Calculated properties

1. Pd5S2 (C2/c, monoclinic): DFT-r2SCAN shear modulus 26 GPa, Young's modulus 72 GPa
2. Au3HfTe4 (C2/m, monoclinic): DFT-r2SCAN shear modulus 9 GPa, Young's modulus 24 GPa
3. YInSe3 (Pnma, orthorhombic): r²SCAN+rVV10 shear modulus 33 GPa, Young's modulus 84 GPa
4. Mn11Ge8 (Pnma, orthorhombic): DFT-r2SCAN shear modulus 63 GPa, Young's modulus 149 GPa
5. TlScF6 (R-3): r²SCAN+rVV10 shear modulus 20 GPa, Young's modulus 48 GPa
6. SrHfN2 (P4/nmm, tetragonal): DFT-r2SCAN shear modulus 47 GPa, Young's modulus 126 GPa
7. half-Heusler ScAuSn: r²SCAN+rVV10 shear modulus 53 GPa, Young's modulus 135 GPa
8. CoSn2 (I4/mcm): r²SCAN+rVV10 shear modulus 70 GPa, Young's modulus 174 GPa
9. perovskite-type GdRh3B: DFT-r2SCAN shear modulus 89 GPa, Young's modulus 231 GPa
10. NaAg8Al4 (I4/mmm, tetragonal): r²SCAN+rVV10 shear modulus 36 GPa, Young's modulus 96 GPa
11. NiAuIn2 (P-3m1, trigonal): DFT-r2SCAN shear modulus 28 GPa, Young's modulus 76 GPa
12. K4CaF6 (R-3c, rhombohedral): DFT-r2SCAN shear modulus 16 GPa, Young's modulus 40 GPa